| Compound | Symmetry | Functional | Formation energy [eV per atom] |
|---|---|---|---|
| Fe5Ta4Sc | P4/mmm | DFT-r2SCAN | -0.04 |
| In2MnF4 | I4/mmm | r²SCAN+U | -2.22 |
| K3MnSc3Se8 | R-3m | r²SCAN+rVV10 | -1.60 |
| Cs2PaI4Br2 | C2/m | r²SCAN+rVV10 | -1.65 |
| Ti2Mn6Ca7SrO20 | P1 | r²SCAN+U | -2.77 |
| MoNb2Ti3 | P2_1/m | DFT-r2SCAN | -0.03 |
| In5Pt2Sc4 | P2/m | DFT-r2SCAN | -0.80 |
| MnP2 | Pnnm | DFT-r2SCAN | -0.40 |
| Tm3SmNa4Te8 | R-3m | r²SCAN+rVV10 | -1.55 |
| Au6AgMn2 | C2/m | DFT-r2SCAN | -0.18 |
| BiPdTi | I4/mmm | DFT-r2SCAN | -0.40 |
| CaY2Zn | P4mm | DFT-r2SCAN | -0.12 |
| ZnIr2Fe | P4/mmm | DFT-r2SCAN | -0.23 |
| NiTl2Cl2F2 | C2/m | r²SCAN+U+rVV10 | -1.60 |
| Al4Y2Ba6O15 | P2/c | DFT-r2SCAN | -3.33 |
| Tl3CeF7 | Cm | DFT-r2SCAN | -2.88 |